Computed values

When C6H2Ag2N2O4 [P43] is calculated with r²SCAN+rVV10, the hole mass (in the ab plane) is 4.4 m_e and the hole mass (along c) is 3.9 m_e.
We ran r²SCAN on CsTlRhF6 [P312] and found that its hole mass (in the ab plane) is 19 m_e.
When KAgRe2O8 [C2/m] is calculated with r²SCAN, the hole mass (along b) is 4.3 m_e.
We ran r²SCAN on Tb3FeGaS7 [P63] and found that its hole mass (in the ab plane) is 12 m_e and its hole mass (along c) is 1.8 m_e.
We ran r²SCAN on Cm(IO3)3 [P21/c] and found that its hole mass (along a) is 11 m_e, its hole mass (along b) is 46 m_e and its hole mass (normal to the ab plane) is 49 m_e.
When TlScIn2Br6 [R-3] is calculated with r²SCAN+rVV10, the hole mass (in the ab plane) is 2.9 m_e and the hole mass (along c) is 12 m_e.
We ran r²SCAN+U on Na3GdMn3O3(AsO4)3 [P63/m] and found that its hole mass (in the ab plane) is 22 m_e and its hole mass (along c) is 2.2 m_e.
When EuFe2Br8 [C2/m] is calculated with r²SCAN+U+rVV10, the hole mass (along c) is 7.7 m_e.
We ran r²SCAN on Na2LiAlF6 [P21/c] and found that its hole mass (at 7° from c) is 13 m_e, its hole mass (along b) is 13 m_e and its hole mass (at 7° from the normal to the bc plane) is 22 m_e.
We ran r²SCAN+rVV10 on beta-HgO2 and found that its hole mass (along b) is 0.73 m_e, its hole mass (along a) is 1.1 m_e and its hole mass (along c) is 2.7 m_e.
We ran r²SCAN on Cs2Rb3TlF6 [C2/m] and found that its hole mass (along b) is 2.5 m_e and its hole mass (at 2° from c) is 16 m_e.
When CaRuCl6 [C2/m] is calculated with r²SCAN+rVV10, the hole mass (along c) is 2.0 m_e, the hole mass (along b) is 28 m_e and the hole mass (normal to the bc plane) is 38 m_e.
We ran r²SCAN+rVV10 on Sr5Bi3F [I4/mcm] and found that its hole mass (in the ab plane) is 0.28 m_e and its hole mass (along c) is 1.4 m_e.
We ran r²SCAN+rVV10 on Cs2(SeH)I [P21/m] and found that its hole mass (at 8° from the normal to the bc plane) is 2.0 m_e, its hole mass (at 8° from c) is 4.3 m_e and its hole mass (along b) is 4.7 m_e.
When Ba2CeZnSe5 [Cmc21] is calculated with r²SCAN+rVV10, the hole mass (along c) is 0.63 m_e, the hole mass (along a) is 0.99 m_e and the hole mass (along b) is 20 m_e.
When Fr2ZrTe3O12 [R-3m] is calculated with r²SCAN, the hole mass (in the ab plane) is 6.0 m_e and the hole mass (along c) is 1.4 m_e.
We ran r²SCAN on Rb2GeSi3O9 [P63/m] and found that its hole mass (in the ab plane) is 3.9 m_e and its hole mass (along c) is 1.9 m_e.
When In2SnGeBr6 [P4mm] is calculated with r²SCAN+rVV10, the hole mass (in the ab plane) is 0.11 m_e and the hole mass (along c) is 0.14 m_e.
We ran r²SCAN+U+rVV10 on Tl2VBr2Cl4 [Immm] and found that its hole mass (along b) is 0.57 m_e, its hole mass (along a) is 2.1 m_e and its hole mass (along c) is 34 m_e.
When CsEuTaS4 [P21/m] is calculated with r²SCAN+rVV10, the hole mass (along b) is 44 m_e.
We ran r²SCAN on LaO(NO3) [Pmmn] and found that its hole mass (along b) is 0.87 m_e, its hole mass (along c) is 9.8 m_e and its hole mass (along a) is 11 m_e.
We ran r²SCAN on Mg3Sn(CO3)4 [R32] and found that its hole mass (in the ab plane) is 6.1 m_e and its hole mass (along c) is 5.5 m_e.
When trigonal weberite Na2MnCrF7 is calculated with r²SCAN+U, the hole mass (in the ab plane) is 32 m_e.
When K2U3N6 [C2/m] is calculated with r²SCAN, the hole mass (at 7° from c) is 22 m_e and the hole mass (at 7° from the normal to the bc plane) is 31 m_e.